Simulation summary

* plutonium monosilicide (PuSi) (Pnma), (001) surface, 8.4 Å thick film: GAM (remark: doubtful: it includes the strain energy of another functional's geometry) γ_surf 1.13 J/m²
* Ca9In3N2 (P-3m1), point defect V_In (q = 0) (site 2 of 2), 28-atom host supercell: r2SCAN (remark: doubtful: the average over energy may be far from the value at the Fermi level itself, and can even change the other way) mean density of states in a window of roughly ±0.4 eV centred on EF 0.635 states/eV per atom
* AuBO2 (C2/c): BLYP+D3(BJ) (remark: doubtful: it relaxed to a cell whose proportions differ from the given one's by over 8%) enthalpy of formation -1.37 eV/atom
* cobalt(II) selenide (CoSe), point defect As_Se in a sheet, sublattice concentration 1/18: SOGGA work function φ 4.35 eV
* Ti3Ni (001) surface (Cmcm), 8.2 Å thick film: SevenNet-l3i5 (machine-learned potential) γ_surf 1.19 J/m²
* Ta3NbW4 (Pmmm): LDA mean density of states in a window of roughly ±0.4 eV centred on EF 0.692 states/eV per atom
* Zr2InN (P63/mmc), point defect Sn_In, sublattice concentration 1/8: r2SCAN (remark: doubtful: the k-mesh, or the interpolation on it, may be too coarse) length of lattice vector c 14.88 angstrom, average nearest-neighbor distance at the 12-coordinate dopant site 3.195 angstrom, change in average atomic volume -0.221 %
* Ta3Te4 (0001) surface (P63/m), 8.9 Å thick film: HISS mean density of states in a window of roughly ±0.2 eV centred on EF 0.345 states/eV per atom
* MgCuSb (P63mc), (10-10) surface, 15.0 Å film: r2SCAN nearest-neighbor distance averaged over all atoms 2.624 angstrom, z_max − z_min of the slab's atomic positions 14.09 angstrom, shortest nearest-neighbor distance 2.495 angstrom
* In8Se7S (R3m): HSE06+D3 mixing energy relative to InS and InSe in the R-3m structure 1.542 meV atom⁻¹
* MgHgZn2TeSe3 (P1): HSE06 ρ 5.566 g/cm3, nearest-neighbor distance averaged over all atoms 2.535 angstrom, unit-cell edge length a 6.013 angstrom, b-axis lattice constant 6.019 angstrom, length of lattice vector c 7.285 angstrom, average distance between Te and its 4 nearest neighbours 2.706 angstrom
* Zn2In2O5 (R3m): HSEsol+SOC calculated Eg 2.36 eV [experiment: Zn2In2O5 (phase not stated): band gap 2.9 eV (3.6e+20 carriers per cm³)]
* gadolinium(III) telluride (Gd2Te3) (Pnma), (100) surface, 17.9 Å thick film: HISS calculated Eg 0.59 eV
* Hf3Ta4C7 (P-1): PBEsol mean density of states in a window of roughly ±0.4 eV centred on EF 0.269 states/eV per atom
* MoRh4Pt4 (I4/mmm): PBEsol mean density of states in a window of roughly ±0.2 eV centred on EF 0.965 states/eV per atom, polycrystalline shear modulus in the Voigt-Reuss-Hill approximation 147.8 GPa, Hill-averaged Young's modulus 380.2 GPa, stiffness matrix element C11 509.8 GPa, stiffness matrix element C12 154.9 GPa, stiffness matrix element C13 226.5 GPa
* RbBrF (I4/mmm): HSE06 stiffness matrix element C44 3.31 GPa, νH 0.333, longitudinal acoustic velocity (polycrystalline average) 2.783 km/s, transverse elastic wave velocity in the polycrystal 1.392 km/s, Debye temperature ΘD from the average sound velocity 153.8 K
* CSi2Ge (Pmn21): r2SCAN+rVV10 (remark: doubtful: it includes the strain energy of another functional's geometry) enthalpy of formation 0.23 eV/atom
* Sc5PSe4 (I4/m), Cl substituting for Se, 1 in 12: r2SCAN unit-cell edge length a 8.635 angstrom, length of lattice vector c 5.404 angstrom, average nearest-neighbor distance at the 6-coordinate dopant site 2.865 angstrom, change in average atomic volume -0.080 %
* Ti3Co2 (P4/mmm), (110) surface, 8.3 Å film: r2SCAN (remark: doubtful: two programs disagree under PBEsol) magnetic moment 0.12 μB per atom
* Co4Ni2Al9 (R3): r2SCAN enthalpy of formation -0.48 eV/atom
* TlGeSbBr6 (P312), neutral H interstitial, 27-atom cell: LDA net magnetic moment of the simulation cell (spin only) 1 Bohr magnetons, maximum local spin moment 0.336 Bohr magnetons
* Cs2MgBr4 (I4/mmm), (100) surface, 5.4 Å film: PET-MAD-S 1.6 (machine-learned potential) γ_surf 0.16 J/m²
* Mg7CuO8 (P4/mmm), point defect V_Mg (q = 0) (site 2 of 4), 64-atom host supercell, chemical potentials taken from the elemental phases: PBEsol defect formation energy 5.96 eV
* Nb2AlSb3 (P-4m2), point defect Sb_i (q = 0), 24-atom host supercell: r2SCAN mean density of states in a window of roughly ±0.4 eV centred on EF 0.355 states/eV per atom
* MgMnBi2S4Br2 (010) surface (C2/m), 7.8 Å thick film: HISS (remark: not the ground state; doubtful: it includes the strain energy of another functional's geometry) γ_surf 0.38 J/m²
* tin disulfide (SnS2) (R-3m), 2D sheet, 2 layers thick: r2SCAN+rVV10 valence band maximum below the vacuum level 7.07 eV [experiment: SnS2 (P-3m1): ionisation energy 6.44 eV (single crystal, 300 K, slight surface contamination, possible band bending, XPS)]
* LaRh2B2N (I4/mmm): r2SCAN enthalpy of formation -1.06 eV/atom
* Ir8Cu (I4/mmm): OFR2 mean density of states in a window of roughly ±0.2 eV centred on EF 1.141 states/eV per atom
* AgAlSTe (I212121): AM05 enthalpy of formation -0.44 eV/atom
* Sn4S6SeTe (R3m): PBEsol calculated energy gap between occupied and unoccupied states 0.164 eV
* La8As5S3 (R-3m): MS1 mean density of states in a window of roughly ±0.4 eV centred on EF 0.334 states/eV per atom
* zinc telluride (ZnTe) (P6422), point defect Bi_Zn, sublattice concentration 1/12: r2SCAN unit-cell edge length a 4.307 angstrom, length of lattice vector c 10.01 angstrom, average nearest-neighbor distance at the 4-coordinate dopant site 3.064 angstrom, change in average atomic volume 3.756 %